At the LDA level, Sn3Si2 (R-3m) shows a formation energy from the elements of 0.12 eV per atom.

At the HSE level, KTaF6 (potassium hexafluorotantalate(V)) (R-3, No. 148) shows a formation energy from the elements of -3.40 eV per atom.

According to rVV10, MgSnO3 (P21/m) (-1.5% biaxial strain in the (001) plane) has a calculated minimum direct band gap of 1.373 eV.

According to GGA-PBEsol, ClInS2Sr (C2/m, No. 12) has a formation energy from the elements of -1.36 eV per atom.

According to r²SCAN, AuIn3O6 (P-1, No. 2) has an electron band mass of 0.23 m_0.

At the SCAN level, Br4Cl2Rb2Zr (C2/m, No. 12) (uniaxial strain ε = +1% along [010]) shows a calculated minimum direct band gap of 3.296 eV.

According to AM05, KBrCl2 (R-3m) (+4.5% shear strain between [1-100] and [0001]) has a calculated minimum direct band gap of 2.577 eV.

According to r²SCAN+rVV10, CdHgTe2 (Pmm2) has a formation energy from the elements of -0.33 eV per atom.